DFT results

[r2SCAN] PtNi3Si4 (space group R3), neutral Pt-on-Si antisite (next to 6 Ni, 1 Pt and 6 Si), 32-atom cell: average outward breathing displacement of the defect's nearest neighbours = 0.049 Å, maximum atomic displacement in the host lattice = 0.262 Å
[PW91] α-quartz-type beryllium fluoride, (0001) facet, 8.7-Å-thick slab: electron affinity = 2.49 eV
[PBEsol+D3(BJ)] orthorhombic ordered Sn0.5Si0.25Ge0.25O2 (space group Immm): directionally averaged hole effective mass (harmonic mean) = 1.335 mₑ, ΔE_mix vs. Cmmm SnGeO4 and Cmmm SnSiO4 = 3.819 meV per atom
[LDA] orthorhombic GaTiSb (space group Fdd2), (100) facet, 5.3-Å-thick slab: N(E) within ~0.2 eV of EF = 0.803 states/eV per atom
[r2SCAN] rhombohedral BiAgAsI (space group R3m), neutral arsenic vacancy (V_{As}), 28-site supercell, all Δμ = 0 relative to the elemental phases: energy of formation = 1.07 eV
[r2SCAN] monoclinic VMo2S4Se2 (space group Cm), free-standing 2D crystal, thickness 1 layer: N(E) within ~0.2 eV of EF = 0.461 states/eV per atom
[PBE] tetragonal ordered InSb0.5As0.5 (space group P-4m2), (100) facet, 15.9-Å-thick slab: electron affinity = 4.34 eV
[r2SCAN+rVV10] Ca2N, (11-20) film, about 9 Å thick, with Ba for the outermost Ca: N(E) within ~0.2 eV of EF = 0.333 states/eV per atom
[PBE+D3(BJ)] WMoS4 (space group P-6m2), neutral Mo vacancy, 24-atom cell, from the pure elements: energy of formation = 6.92 eV
[PBE] WN (space group P63mc): ΔHf = -0.26 eV/atom [measured: WN (phase not stated): formation enthalpy = -24 kJ/mol]
[PBEsol] Sc2YN3 (space group I4/mmm), (110) surface, 9.3 Å film: N(E) within ~0.2 eV of EF = 0.016 states/eV per atom
[PET-OMAD-S (machine-learned potential)] hexagonal ZrTa2N3 (space group P-62m), (10-10) facet, 18.3-Å-thick slab: surface energy = 2.95 J/m^2